With DFT (LDA), we obtain for BaBiAsO6 (P312, No. 149) a CBM effective mass of 0.47 mₑ.